Within hybrid DFT (HSE06), triclinic MgIn2Se2Te2 (space group P1) is found to have a computed band gap of 1.93 eV.
Within r2SCAN+rVV10, tetragonal Li2ClBr (space group P-4m2) is found to have a computed band gap of 5.82 eV.
In the lab, SiS2 (Ibam) shows a formation enthalpy of -250.6 kJ/mol (298 K). Within HSE06+D3(BJ), monoclinic SiS2 (silicon disulfide) (space group P21/c) is found to have a formation energy of -0.86 eV per atom.
Within DFT-PBEsol, HfCo2In (space group Fm-3m) is found to have a volume of 14.6 Å³ per atom.
Within DFT-PBEsol, monoclinic MgZn3S4 (magnesium zinc sulfide) (space group C2/m) (remark: without LO-TO splitting) is found to have a highest zone-center phonon of 309 cm⁻¹.
Within SevenNet-l3i5 (machine-learned potential), rhombohedral Ba2CuO2F (space group R-3m) ((0001) biaxial strain, ε_∥ = +2%, ε_⊥ = 0) is found to have an energy relative to the unstrained cell of 5.781 meV/atom and a mean in-plane stress, positive in tension of 1.965 GPa.
Within SevenNet-l3i5 (machine-learned potential), trigonal HfMo2SiC4 (space group P3m1) (remark: doubtful: it relaxed to a cell whose proportions differ from the given one's by over 8%) is found to have a volume of 13.1 Å³ per atom.
cubic Co4SnSi7 (cobalt tin silicide) (space group P-43m) was studied in r2SCAN-L, where its density of states within about 0.4 eV of the Fermi level equals 0.356 states/eV per atom.